Calculated properties

- clean Si(100)-p(2×2) with buckled dimers, one impact of a neutral 25 eV Ne atom, normal impact on a slab at 0 K, aimed 0.1 Å away from the topmost Si, with a top Si atom 0.10 Å off the incident axis and another Si, 1.4 Å deep, 1.82 Å off it: r²SCAN (remark: not checked against measurements; the slab is thin for this impact; not converged with the k-mesh; one trajectory, not a mean) post-impact energy of the relaxed slab and all species leaving it, kinetic energy excluded, with respect to the original slab and the isolated projectile 5.75 eV
- amorphous SiO2 with 4.1 Si-CH3 per nm², one impact of a neutral 25 eV Xe atom, incident along the normal, on a line that passes 0.98 Å from H 1.2 Å above the top and 1.54 Å from H 1.4 Å above the top, slab at 0 K: PBEsol on r2SCAN geometries (remark: not checked against measurements; a longer run might end differently; one trajectory, not a mean; a learned potential made the glass) residual energy change of the relaxed slab with the Xe and everything it emitted, at rest, versus the pristine slab and the isolated projectile 1.55 eV
- monoclinic HfO$_{2}$($\bar{1}$11) after fluorination to a coverage of 18.3 F/nm², one impact of a neutral 75 eV Ar atom, vertical incidence, aimed 0.1 Å from the highest Hf, line passing 0.54 Å from an F at z = +1.8 Å and 0.10 Å from an Hf at z = 0 (z up from the top), slab 0 K: RPBE on r2SCAN geometries (remark: not checked against measurements; one trajectory, not a mean) post-impact energy of the relaxed slab and all species leaving it, kinetic energy excluded, with respect to the original slab and the isolated projectile 6.93 eV